Calculated properties

r²SCAN+rVV10 gives (H3O)SO3F [Pnma, no. 62] a mean Bader basin volume (H) of 1.3 Å³, a mean Bader basin volume (S) of 3.5 Å³, a mean Bader basin volume (O) of 16.4 Å³ and a mean Bader basin volume (F) of 14.7 Å³. r²SCAN+rVV10 gives Sr2SiSe4 [Ama2] a nearest neighbours (Si–Se) of 2.28 Å and a nearest neighbours (Sr–Se) of 2.97 Å. HSE06 hybrid DFT predicts that RbAmO2 [P63/mmc, no. 194] has a theoretical least direct gap of 2.12 eV. r2SCAN meta-GGA predicts that Mn3Co2RuAs3 [Amm2, no. 38] has a plasma frequency of 3.24 eV, a rms Fermi velocity of 3.42 ×10⁵ m/s, a resistivity times mean free path of 17.1 ×10⁻¹⁶ Ω m², a lowest plasma frequency of 2.51 eV, a highest plasma frequency of 3.99 eV and a resistivity times mean free path along best axis of 11.6 ×10⁻¹⁶ Ω m². r2SCAN meta-GGA predicts that La2RuRh3As4 [P-4m2, no. 115] has an interband ε2 (0.5 eV) of 48, an interband ε2 (0.75 eV) of 28, an interband ε2 (1 eV) of 25, an interband ε2 (1.25 eV) of 27, an interband ε2 (1.5 eV) of 19 and an interband ε2 (2 eV) of 18. r²SCAN+U+rVV10 gives RbMgVCl6 [C2, no. 5] an electrons per atom (filled shells, Rb 4p) of 6.0, a band centre from the valence band top (filled shells, Rb 4p) of -9.25 eV, an electrons per atom (filled shells, V 3d) of 3.4, a band centre from the valence band top (filled shells, V 3d) of -1.79 eV, an electrons per atom (filled shells, Cl 3p) of 5.6 and a band centre from the valence band top (filled shells, Cl 3p) of -2.30 eV. r²SCAN+rVV10 predicts that ZrTeS [Pm, no. 6] has a nearest neighbours (Zr–S) of 2.60 Å and a nearest neighbours (Zr–Te) of 2.95 Å. r2SCAN meta-GGA gives Y5Ni2Ge [I4/mcm] a colour CIELAB (L*) of 77, a colour CIELAB (a*) of 1, a colour CIELAB (b*) of 6 and a colour CIELAB (C*) of 6. r2SCAN meta-GGA predicts that YPd6Sn [P4/mmm, no. 123] has a volume of 16.6 Å³ per atom. r²SCAN+rVV10 predicts that Rb2Y2NpS6 [C2/m, no. 12] has a hole mass (along a) of 3.5 m_e and a hole mass (along b) of 38 m_e. r2SCAN meta-GGA predicts that La3BC2F2 [Pnma, no. 62] has a volume of 17.7 Å³ per atom. r2SCAN meta-GGA gives monoclinic CoGe [C2/m] an interband ε2 (0.5 eV) of 26, an interband ε2 (0.75 eV) of 20, an interband ε2 (1 eV) of 19, an interband ε2 (1.25 eV) of 22, an interband ε2 (1.5 eV) of 21 and an interband ε2 (2 eV) of 15. r2SCAN meta-GGA gives NaTlZrF6 [P-31c] a formation energy of -3.36 eV per atom. HSE06 hybrid DFT predicts that CoFeAlO4 [P41, no. 76] has a theoretical least direct gap of 2.92 eV. r2SCAN meta-GGA gives YCr2Al20 [Fd-3m, no. 227] an elastic constant (C11) of 166 GPa, an elastic constant (C12) of 57.5 GPa and an elastic constant (C44) of 59.8 GPa. r2SCAN meta-GGA predicts that LiZnRhF6 [P42nm, no. 102] has an electron mass (in the ab plane) of 1.8 m_e and an electron mass (along c) of 14 m_e. r²SCAN+U shifted to the HSE06 gap predicts that Ce2SCl4 [C2/c, no. 15] has a refractive index at long wavelengths of 1.93, an electronic permittivity of 3.74, a refractive index at 589 nm of 1.97, a birefringence at long wavelengths of 0.053, a birefringence at 589 nm of 0.059 and a Abbe number of 36. r2SCAN meta-GGA gives Pd4SbAs [Cmc21, no. 36] a states at Fermi level with spin-orbit coupling of 0.27 per eV per atom. HSE06 hybrid DFT predicts that K2CdF4 [Pbam, no. 55] has a theoretical least direct gap of 6.37 eV and a theoretical band gap with spin-orbit coupling of 6.21 eV. r2SCAN meta-GGA predicts that SrMg5Ga2 [Immm, no. 71] has a reflectance (450 nm) of 68 %, a reflectance (550 nm) of 64 %, a reflectance (633 nm) of 65 % and a reflectance (650 nm) of 64 %. r2SCAN meta-GGA predicts that Li6Au5Zn [C2/m, no. 12] has an electrons per atom (filled shells, Au 5d) of 9.8, a band centre from the Fermi level (filled shells, Au 5d) of -4.65 eV, an electrons per atom (filled shells, Zn 3d) of 10 and a band centre from the Fermi level (filled shells, Zn 3d) of -7.46 eV. r²SCAN+rVV10 gives C10H15Br2N3Zn [P-1] an electron density of states mass of 3.7 m_e, an effective density of conduction states at 300 K of 1.7e+20 per cm³, a distance to the next conduction band of 0.18 eV, a hole mass of 4.9 m_e, a hole density of states mass of 5.8 m_e and an effective density of valence states at 300 K of 3.5e+20 per cm³. r²SCAN+U shifted to the HSE06 gap gives LiTlCe2Br8 [P2/m] a refractive index at 589 nm (at 38° from a) of 1.77, a refractive index at 589 nm (along b) of 1.85 and a refractive index at 589 nm (at 42° from c) of 1.85. r2SCAN meta-GGA gives Y2TiMoO8 [I-4, no. 82] an electrons per atom (filled shells, O 2p) of 4.8 and a band centre from the valence band top (filled shells, O 2p) of -2.31 eV. r²SCAN+rVV10 predicts that BaAl2Te4 [Cccm, no. 66] has a bulk modulus of 26 GPa. r2SCAN meta-GGA gives CoRhSb2 [Pnnm, no. 58] a theoretical band gap of 0.00 eV. r2SCAN meta-GGA predicts that Zr4BiSb [I4mm, no. 107] has a permittivity at 633 nm (ε1) of -1.9 and a permittivity at 633 nm (ε2) of 15. r²SCAN shifted to the HSE06 gap gives Mg2SbH [P21/m] a refractive index at 589 nm (perpendicular to the bc plane) of 2.76, a refractive index at 589 nm (along c) of 3.28 and a refractive index at 589 nm (along b) of 3.29. r2SCAN meta-GGA predicts that Gd5YN6 [C2/m, no. 12] has a mean Bader charge (Gd) of 1.85 e, a mean Bader charge (Y) of 1.97 e and a mean Bader charge (N) of -1.87 e. r²SCAN+rVV10 predicts that CsGe2SbCl8 [P-1, no. 2] has a theoretical least direct gap of 2.64 eV and a theoretical band gap with spin-orbit coupling of 2.53 eV. r2SCAN meta-GGA predicts that Pd12Au3Ge [P4/mmm] has a bulk modulus of 177 GPa. r2SCAN meta-GGA predicts that Y2Al2Sn [P4/mbm, no. 127] has a nearest neighbours (Al–Al) of 2.55 Å, a nearest neighbours (Al–Sn) of 2.87 Å and a nearest neighbours (Y–Al) of 3.07 Å.